Calculations on La4GaTe3 [P2/c] with r2SCAN+rVV10 yield a ΔEf of -1.57 eV per atom.
With r²SCAN, we obtain for NaLiS [Pnma] a ΔEf of -1.40 eV per atom.
With r²SCAN, we obtain for ScTaC [R-3m] a ΔEf of -0.53 eV per atom.
Calculations on Pd3S [Cmcm] with r²SCAN yield a ΔEf of -0.27 eV per atom.
Calculations on PbSnSb2Te2 [P3m1] with r2SCAN+rVV10 yield a ΔEf of -0.22 eV per atom.
With r²SCAN, we obtain for Pd19Tl5 [P4/mmm] a ΔEf of -0.20 eV per atom.
With r²SCAN, we obtain for Ba2LuScH2O4 [C2] a ΔEf of -2.70 eV per atom.
Calculations on B1 CeN with r²SCAN yield a ΔEf of -1.70 eV per atom. In the lab, CeN (Fm-3m) shows a formation enthalpy of -1.6912 eV/atom (298 K).